Calculated properties

- PtCo2Ti (No. 123), neutral V_Pt center, 32-atom host supercell: DFT-PBEsol electronic density of states near the Fermi level (within about 0.4 eV) 1.026 states/eV per atom, spin polarization around the Fermi energy -40.94 %, total spin magnetic moment of the cell 11.8 μ_B, largest local magnetic moment (spin contribution) 0.935 μ_B
- WTi3Ge4Si4 (No. 3), Ta_Ti center (next to 6 Ge, 4 Si, 2 Ti and 2 W), 1 in every 6 substituted: DFT-PBEsol electronic density of states near the Fermi level (within about 0.4 eV) 0.398 states/eV per atom
- TaTi2B6 (No. 162), neutral V_Ti center, 54-atom host supercell: DFT (r2SCAN) electronic density of states near the Fermi level (within about 0.4 eV) 0.175 states/eV per atom
- PdPtGe (P31m), Ga substituting for Ge (next to 6 Pd and 3 Pt), 1 in 9: DFT (r2SCAN) electronic density of states near the Fermi level (within about 0.4 eV) 0.259 states/eV per atom